Crystal  Symmetry  Theory  Remark  Transverse wave speed cT in a polycrystalline solid [km s⁻¹]  Debye temperature from elastic constants [K]
monoclinic Ta2Zr4Si3C2  #5  r²SCAN  -  2.692  348.6
Ti2Co3Ir2Pt  C2/m  r²SCAN  -  3.418  480.4
Ni3AlZn2Ga  C2/m  MACE-MPA-0 (machine-learned potential)  -  2.635  369.3
triclinic Tl6Sr3As4P2  #2  PET-OMAD-S (machine-learned potential)  -  1.806  195.4
orthorhombic Zn2Cd2La4SbP3O4  #42  MACE-MPA-0 (machine-learned potential)  -  2.265  278.1
monoclinic ordered ZrTe0.5Se1.5  #8  MACE-MPA-0 (machine-learned potential)  -  2.056  241.3
K6H4ClF  C2/m  SevenNet-0 (machine-learned potential)  -  2.413  275.2
IrRh2S8  P-1  PET-MAD-S 1.6 (machine-learned potential)  -  3.213  415.9
orthorhombic AuNb3Ta2  #65  SevenNet-l3i5 (machine-learned potential)  -  1.453  186.7
orthorhombic ordered Sc0.2In0.2Ga0.2Al0.4N  #20  PET-MAD-S 1.6 (machine-learned potential)  -  4.200  604.2
tetragonal CuNi3Fe2  #123  PBEsol  -  3.206  482.8
CsK2NaAu2As2  Pm  SevenNet-l3i5 (machine-learned potential)  doubtful: it relaxed to a cell whose proportions differ from the given one's by over 8%  0.934  99.32
orthorhombic TaCuAgLiTe4  #16  PBEsol  -  1.143  122.7
monoclinic ordered Al1.5Ga0.5SiO5  #8  PBEsol  -  5.239  821.4
monoclinic ordered AgInTe0.5Se1.5  #5  PBEsol  -  1.560  171.1
Ba2Sr2Ga12AlIn3  I4mm  PET-OMat-S (machine-learned potential)  -  1.625  187.7
monoclinic CuPtPd5Co4Fe  #6  EAM (force field)  -  2.273  322.7
Pd6Cu6In2Sn  C2/m  PET-MAD-S 1.6 (machine-learned potential)  -  1.689  231.9
triclinic ordered Zn0.5Cd1.5GaNO2  #1  SevenNet-l3i5 (machine-learned potential)  -  2.517  347.9
tetragonal ordered Ba1.5Ca0.5Ag2SeTeF2  #107  SevenNet-l3i5 (machine-learned potential)  -  1.560  181.7
Mg4SeSTe2  I-4  PET-OMat-S (machine-learned potential)  -  2.043  221.6
Zr3TiPt4Pd8  I4/mmm  PET-OMAD-S (machine-learned potential)  -  2.659  354.9
monoclinic ordered Pt2AgSe0.5S2.5  #8  r²SCAN  -  1.613  201.9
tetragonal GaAlTeSe4  #82  r²SCAN  -  2.115  230.5